Computed values

cubic HgSc2S4(111) slab (space group Fd-3m), slab: large by the study of adsorption in HSE06+D4 (starting from r²SCAN+rVV10's structures) → adsorption energy of CO by HSE06+D4 -0.75 eV